Computed values

crystal & space group & system & theory & IP [eV] \\
\hline
Ge3Si & P63mc & (10-10) surface, 7.0 Å film, hydrogen-capped & r²SCAN+rVV10 & 4.75 \\